Simulation summary

- SnSeS, nanosheet: DFT-PBE in-plane ⟨Y_2D⟩ 60.78 N/m
- GeSnO₄ (010) (Cmmm), 6.6 Å film: DFT-PBEsol calculated band gap E_g 1.34 eV
- AlBAs2 (R3m), (11-20) surface, 16.7 Å film: DFT-PBE ionisation energy 4.65 eV
- PtBi₂ (100) (I4/mmm), 8.5 Å film: DFT-PBEsol surface energy σ 0.68 J m⁻²
- CuO (101) (P4₂/mmc), 5.1 Å film: DFT-PBE DOS within ~0.2 eV of E_F 0.673 states/eV per atom
- NaLi₂C₃ (Imm2): DFT (r2SCAN) total (electronic + ionic) dielectric constant 7.1
- PNbS4 (I-4), (100) surface, 8.4 Å film: hybrid DFT (HSE06) (remark: doubtful: the cells may differ in a second way, such as a distortion that only some of them made, so their differences needn't come from the stated change) calculated band gap E_g 1.14 eV
- CuNi₃Zn₄ (I4/mmm): PET-OMat-S (machine-learned potential) E_f -0.21 eV per atom